DFT results

a free-standing (010) film of 6 cation layers cut from polar orthorhombic (Pca21) HfO2 (polar axis c, 2×1 cell, bare, doped with 2 Y for Hf and 1 O vacancy per 53 Å² cell, dopants in the outermost cation layer at the face with the higher vacuum level before doping) was studied in r2SCAN+rVV10 (remark: not checked against measurements), where its layer-resolved mean bond-vector change on doping, cation layer 1 from the higher-E_vac face of the pristine film equals 0.68 angstrom, its layer-resolved mean bond-vector change on doping, cation layer 2 from the higher-E_vac face of the pristine film equals 0.26 angstrom, its layer-resolved mean bond-vector change on doping, cation layer 3 from the higher-E_vac face of the pristine film equals 0.10 angstrom, its layer-resolved mean bond-vector change on doping, cation layer 4 from the higher-E_vac face of the pristine film equals 0.02 angstrom, its layer-resolved mean bond-vector change on doping, cation layer 5 from the higher-E_vac face of the pristine film equals 0.01 angstrom and its layer-resolved mean bond-vector change on doping, cation layer 6 from the higher-E_vac face of the pristine film equals 0.00 angstrom.
a free-standing (001) slab of monoclinic (P21/c) Hf0.5Zr0.5O2 with 6 cation layers (Hf and Zr in alternate planes, 2×1 cell, bare, doped with 1 N for O and 1 F for O per 53 Å² cell, dopants in the outermost cation layer at the face with the lower vacuum level before doping) was studied in r2SCAN+rVV10 (remark: not checked against measurements), where its layer-resolved mean bond-vector change on doping, cation layer 1 from the higher-E_vac face of the pristine film equals 0.00 angstrom, its layer-resolved mean bond-vector change on doping, cation layer 2 from the higher-E_vac face of the pristine film equals 0.00 angstrom, its layer-resolved mean bond-vector change on doping, cation layer 3 from the higher-E_vac face of the pristine film equals 0.01 angstrom, its layer-resolved mean bond-vector change on doping, cation layer 4 from the higher-E_vac face of the pristine film equals 0.02 angstrom, its layer-resolved mean bond-vector change on doping, cation layer 5 from the higher-E_vac face of the pristine film equals 0.07 angstrom and its layer-resolved mean bond-vector change on doping, cation layer 6 from the higher-E_vac face of the pristine film equals 0.25 angstrom.
a freestanding Hf0.5Zr0.5O2 membrane with (101) faces and 6 cation layers, derived from the tetragonal P42/nmc polymorph (indexed on a 3.6 × 3.6 × 5.2 Å cell, Hf and Zr in alternate planes, bare, doped with 2 Sm for Hf and 1 O vacancy per 45 Å² cell, dopants in the second cation layer) was studied in r2SCAN+rVV10 (remark: not checked against measurements), where its mean doping-induced bond-vector change in cation layer 1 from the dopant-side face equals 0.52 angstrom, its mean doping-induced bond-vector change in cation layer 2 from the dopant-side face equals 0.36 angstrom, its mean doping-induced bond-vector change in cation layer 3 from the dopant-side face equals 0.14 angstrom, its mean doping-induced bond-vector change in cation layer 4 from the dopant-side face equals 0.07 angstrom, its mean doping-induced bond-vector change in cation layer 5 from the dopant-side face equals 0.04 angstrom and its mean doping-induced bond-vector change in cation layer 6 from the dopant-side face equals 0.04 angstrom.
Within r2SCAN+rVV10, a free-standing (-111) slab of monoclinic (P21/c) Hf0.5Zr0.5O2 with 6 cation layers (Hf and Zr in alternate planes, bare, doped with 1 Ca for Hf and 1 O vacancy per 44 Å² cell, dopants in the outermost cation layer) (remark: not checked against measurements) is found to have a mean doping-induced bond-vector change in cation layer 1 from the dopant-side face of 0.42 angstrom, a mean doping-induced bond-vector change in cation layer 2 from the dopant-side face of 0.08 angstrom, a mean doping-induced bond-vector change in cation layer 3 from the dopant-side face of 0.02 angstrom, a mean doping-induced bond-vector change in cation layer 4 from the dopant-side face of 0.01 angstrom, a mean doping-induced bond-vector change in cation layer 5 from the dopant-side face of 0.01 angstrom and a mean doping-induced bond-vector change in cation layer 6 from the dopant-side face of 0.00 angstrom.